{"formula": "monoclinic intermetallic Mg6CuIn3", "sg": "P21/m, monoclinic", "xc": "r2SCAN meta-GGA", "Cu 3d orbital occupancy per atom": 9.8, "occupied Cu 3d band center relative to the Fermi level [eV]": -3.36, "In 5s orbital occupancy per atom": 1.5, "occupied In 5s band center relative to the Fermi level [eV]": -5.56, "In 5p orbital occupancy per atom": 3.1, "occupied In 5p band center relative to the Fermi level [eV]": -2.65}
{"formula": "tetragonal CaK2P4O12", "sg": "I-4, tetragonal", "xc": "r2SCAN meta-GGA", "basal-plane hole effective mass [m_0]": 20, "hole effective mass along the c axis [m_0]": 10}
{"formula": "orthorhombic intermetallic Pd6Cu2Ag", "sg": "Fmmm, orthorhombic", "xc": "r2SCAN meta-GGA", "imaginary part of the interband dielectric function at 3 eV": 9.4, "imaginary part of the interband dielectric function at 5 eV": 5.5}
{"formula": "tetragonal intermetallic Sc2FeAl", "sg": "P4/mmm, tetragonal", "xc": "r2SCAN meta-GGA", "highest spin moment in any atom-centred sphere [μB]": 2.35}
{"formula": "Mg2Pd3Zn", "sg": "Cmmm", "xc": "r2SCAN meta-GGA", "product of resistivity and electron mean free path along the least favourable axis [×10⁻¹⁶ Ω m²]": 15.8}
{"formula": "orthorhombic CdCs2P2O7", "sg": "Pnma, orthorhombic", "xc": "r2SCAN shifted to the HSE06 gap", "zero-frequency electronic refractive index": 1.58, "optical permittivity ε_opt": 2.50, "RI at 589 nm": 1.59, "long-wavelength refractive-index anisotropy": 0.009, "birefringence value (Δn) at λ = 589 nm": 0.009, "Abbe coefficient": 66}
{"formula": "rhombohedral scandium zinc germanide (Sc2Zn16Ge)", "sg": "R3m, rhombohedral", "xc": "r2SCAN meta-GGA", "average volume of scandium atoms by Bader partitioning [Å3]": 12.8, "average volume of zinc atoms by Bader partitioning [Å3]": 15.1, "average volume of germanium atoms by Bader partitioning [Å3]": 20.2}
{"formula": "monoclinic intermetallic Sr4IrZn", "sg": "C2/c, monoclinic", "xc": "r2SCAN meta-GGA", "mean Bader charge on strontium atoms [e]": 1.07, "mean Bader charge on iridium atoms [e]": -2.25, "mean Bader charge on zinc atoms [e]": -2.04}
{"formula": "Y4BiTeSe2", "sg": "P2/m", "xc": "r2SCAN+rVV10", "optical reflectivity R at 450 nm [%]": 28, "optical reflectivity R at 550 nm [%]": 27, "optical reflectivity R at 633 nm [%]": 34, "optical reflectivity R at 650 nm [%]": 35}
{"formula": "MgZn(SO4)2", "sg": "P21/c", "xc": "r2SCAN meta-GGA", "V_zz(Mg) [×10²¹ V/m²]": -1.74, "asymmetry parameter η of the Mg EFG tensor": 0.95, "Mg NQCC (absolute value) [MHz]": 8.38, "max. NQR freq. (Mg) [MHz]": 2.24, "V_zz(Zn) [×10²¹ V/m²]": 8.55, "asymmetry parameter η of the Zn EFG tensor": 0.89}
{"formula": "monoclinic europium tin oxide (Eu2Sn3O8)", "sg": "C2/m, monoclinic", "xc": "r2SCAN meta-GGA", "product of resistivity and electron mean free path along the least favourable axis [×10⁻¹⁶ Ω m²]": 236}
{"formula": "orthorhombic intermetallic Ca3Y3Sn4", "sg": "Amm2, orthorhombic", "xc": "r2SCAN meta-GGA", "enthalpy of formation [eV atom⁻¹]": -0.74}
{"formula": "monoclinic thallium uranium neptunium sulfide (Tl2UNpS6)", "sg": "P21/c, monoclinic", "xc": "r2SCAN+rVV10", "magnetization [T]": 0.13}
{"formula": "trigonal SnZn3S2F6", "sg": "P-3m1, trigonal", "xc": "r2SCAN meta-GGA", "enthalpy of formation [eV atom⁻¹]": -2.04}
{"formula": "tetragonal lanthanum iridium phosphide (LaIr3P)", "sg": "I4mm, tetragonal", "xc": "r2SCAN meta-GGA", "density of states at the Fermi level [per eV per atom]": 0.50}
{"formula": "cubic cesium rubidium scandium fluoride (Cs2RbScF6)", "sg": "Fm-3m, cubic", "xc": "r2SCAN shifted to the HSE06 gap", "direct absorption onset at α = 10 μm⁻¹ [eV]": 9.31, "direct-transition absorption coefficient α(589 nm) [per μm]": 0.00, "photovoltaic efficiency limit of a 0.5 μm film from direct optical transitions [%]": 0.0}